{"formula": "gas-phase dissociative ionization e⁻ + GeCl2(OiPr) → GeCl2⁺ + OiPr + 2 e⁻", "xc": "ωB97M-V//ωB97X-D3(BJ)", "remark": "not checked against measurements", "minimum energy thermochemically required for the reaction at 0 K [eV]": 11.83}
{"formula": "SiN* → N* + Si* on Ni/Si-terminated NiSi(111)", "xc": "harmonic transition-state theory on r2SCAN+rVV10//rev-vdW-DF2", "remark": "the same calculation in rev-vdW-DF2 missed its lab check on barriers", "lg(k_fwd/s⁻¹) at 200 °C": 3.7, "lg(k_fwd/s⁻¹) at 300 °C": 5.3, "lg(k_fwd/s⁻¹) at 400 °C": 6.5}